Calculations on MgRuB2 (Pnma) with DFT-r2SCAN yield a total magnetic moment per atom of 0.00 μB/atom.
With r2SCAN+rVV10, we obtain for ordered Rb0.5K0.5I (Fm-3m) a total magnetic moment per atom of 0.00 μB/atom.
With r2SCAN+rVV10, we obtain for LiKSe3 (Cmc21) a total magnetic moment per atom of 0.00 μB/atom.
Calculations on SbO3H (Cc) with DFT-r2SCAN yield a total magnetic moment per atom of 0.00 μB/atom.
With DFT-r2SCAN, we obtain for Ta2LaNaO7 (I-4m2) a total magnetic moment per atom of 0.00 μB/atom.
Calculations on ordered Hg0.25Cd0.75Se (C2/m) with r2SCAN+rVV10 yield a total magnetic moment per atom of 0.00 μB/atom.
Calculations on pyrite FeS2 (Pa-3) with r2SCAN+rVV10 yield a total magnetic moment per atom of 0.00 μB/atom.
Calculations on LaNiGe (P63/mmc) with DFT-r2SCAN yield a total magnetic moment per atom of 0.00 μB/atom.
Calculations on YCoSn2 (Cmcm) with DFT-r2SCAN yield a total magnetic moment per atom of 0.00 μB/atom.
Calculations on SnGa2SiS6 (P1) with r2SCAN+rVV10 yield a total magnetic moment per atom of 0.00 μB/atom.
Calculations on Ni6LiSi4 (P-6m2) with DFT-r2SCAN yield a total magnetic moment per atom of 0.00 μB/atom.
Calculations on YSr2H7 (Imm2) with r2SCAN+rVV10 yield a total magnetic moment per atom of 0.00 μB/atom.
Calculations on AgNbSe2 (P63/mmc) with DFT-r2SCAN yield a total magnetic moment per atom of 0.00 μB/atom.
With DFT-r2SCAN, we obtain for NiLuCaH5 (I4mm) a total magnetic moment per atom of 0.00 μB/atom.
With DFT-r2SCAN, we obtain for Sc2Ba3As2O5 (C2/m) a total magnetic moment per atom of 0.00 μB/atom.
Calculations on Tl2SrSe2O8 (R-3m) with DFT-r2SCAN yield a total magnetic moment per atom of 0.00 μB/atom.
With rev-vdW-DF2, we obtain for Hf4SbTe3 (P-6m2) a total magnetic moment per atom of 0.00 μB/atom.
Calculations on Ga2ZnAsP2H3Se (P21) with DFT-HSE06 yield a total magnetic moment per atom of 0.00 μB/atom.
With r2SCAN+rVV10, we obtain for In3S4 (Fd-3m) a total magnetic moment per atom of 0.00 μB/atom.
With r2SCAN+rVV10, we obtain for LiPb (R-3m) a total magnetic moment per atom of 0.00 μB/atom.
Calculations on Ag3Y2La (P-3m1) with DFT-r2SCAN yield a total magnetic moment per atom of 0.00 μB/atom.
With DFT-r2SCAN, we obtain for cristobalite-type BPO4 (I-4) a total magnetic moment per atom of 0.00 μB/atom.
With rev-vdW-DF2, we obtain for BeNH (P4/nmm) a total magnetic moment per atom of 0.00 μB/atom.
Calculations on GaCsS2-mC16 (C2/c) with DFT-r2SCAN yield a total magnetic moment per atom of 0.00 μB/atom.
Calculations on Rh2Ru2Lu5La (P4/mmm) with DFT-r2SCAN yield a total magnetic moment per atom of 0.00 μB/atom.
With r2SCAN+rVV10, we obtain for MoTeSe2 (P-6m2) a total magnetic moment per atom of 0.00 μB/atom.
With DFT-r2SCAN, we obtain for NaAlBr4 (I41/a) a total magnetic moment per atom of 0.00 μB/atom.
With DFT-r2SCAN, we obtain for Ta6AuIn (Pm-3) (remark: the magnetic order is undecided) a total magnetic moment per atom of 0.19 μB/atom.
With DFT-r2SCAN, we obtain for Ba3Ti3O12B2 (P-62m) a total magnetic moment per atom of 0.00 μB/atom.
With DFT-r2SCAN, we obtain for NaBiF4 (P3) a total magnetic moment per atom of 0.00 μB/atom.
With r2SCAN+rVV10, we obtain for Mn2BaSb2 (I4/mmm) a total magnetic moment per atom of 0.00 μB/atom.
Calculations on Pb2Si2PoO8 (C2/m) with r2SCAN+rVV10 yield a total magnetic moment per atom of 0.00 μB/atom.